Computed values

Calculations on Na<sub>2</sub>ScInBr<sub>6</sub> (space group Cmc2<sub>1</sub>) with r²SCAN+rVV10 yield a formation energy of -1.61 eV per atom.
With r2SCAN, we obtain for Ti<sub>3</sub>Fe<sub>3</sub>GeAs<sub>2</sub> (space group P-62m) a formation energy of -0.64 eV per atom.
With PBE, we obtain for monoclinic KClO<sub>3</sub> (space group P2<sub>1</sub>/m) a formation energy of -0.73 eV per atom. In experiments on it, the formation enthalpy is -397.73 kJ/mol (298.15 K).
With HSE06, we obtain for Cs<sub>2</sub>PdBr<sub>2</sub>Cl<sub>3</sub> (space group I4/mmm) a formation energy of -1.33 eV per atom.
With PBE, we obtain for MnRh<sub>3</sub>As (space group P4/nmm) a formation energy of -0.33 eV per atom.
With r2SCAN, we obtain for Na<sub>2</sub>TiIrO<sub>6</sub> (space group P2<sub>1</sub>/c) a formation energy of -1.92 eV per atom.
Calculations on CsNiInF<sub>6</sub> (space group Imma) with r²SCAN+U yield a formation energy of -2.75 eV per atom.
With HSE06, we obtain for Ba<sub>2</sub>PrTaO<sub>6</sub> (space group C2/m) a formation energy of -3.16 eV per atom.
Calculations on Cs<sub>2</sub>KNiF<sub>6</sub> (space group Fm-3m) with r2SCAN yield a formation energy of -2.69 eV per atom.
With r²SCAN+rVV10, we obtain for Li2La2Ti3O10 (space group I4/mmm) a formation energy of -3.41 eV per atom.
Calculations on pyrite-type MnSe2 (space group Pa-3) with r2SCAN yield a formation energy of -0.63 eV per atom. Experiment gives MnSe2 (Pa-3) a formation enthalpy of -180.5 kJ/mol (single crystal, 298.15 K, recalculated from 630-760 K with estimated heat capacity, emf).
Calculations on lithium aluminum selenide (space group P2_12_12_1) with r2SCAN yield a formation energy of -1.23 eV per atom.
With r²SCAN+rVV10, we obtain for Ga(NO<sub>2</sub>)(NO<sub>3</sub>)<sub>4</sub> (space group C2) a formation energy of -0.46 eV per atom.
With HSE06, we obtain for Li2SrSn (space group P63mc) a formation energy of -0.49 eV per atom.
With PBE, we obtain for HfTaSi (space group Pnma) a formation energy of -0.69 eV per atom.
Calculations on M'-LuTaO4 (space group P2/c) with r2SCAN yield a formation energy of -3.52 eV per atom.
With PBE, we obtain for WBe (space group Pm-3m) a formation energy of 0.34 eV per atom.
With r²SCAN+rVV10, we obtain for Th<sub>2</sub>(CN<sub>2</sub>)N<sub>2</sub> (space group P-3m1) a formation energy of -1.50 eV per atom.
Calculations on ReF<sub>6</sub> (space group R-3m) with r²SCAN+rVV10 yield a formation energy of -2.31 eV per atom.
Calculations on PtIn<sub>6</sub>Ge<sub>2</sub>O<sub>9</sub> (space group Fm-3m) with PBE yield a formation energy of -1.39 eV per atom.
Calculations on Eu<sub>4</sub>Bi<sub>2</sub>O (space group I4/mmm) with r2SCAN yield a formation energy of -1.69 eV per atom.
Calculations on As<sub>3</sub>PTeS<sub>4</sub> (space group P-1) with r²SCAN+rVV10 yield a formation energy of -0.09 eV per atom.
Calculations on CaFe2O4 (space group C2/c) with r²SCAN+U yield a formation energy of -2.13 eV per atom. As measured, CaFe2O4 (Pnma) has a formation enthalpy of -1479.5 kJ/mol, or -2.1906 eV/atom (298 K).
With HSEsol, we obtain for SrAl2Se4 (space group I422) a formation energy of -1.43 eV per atom.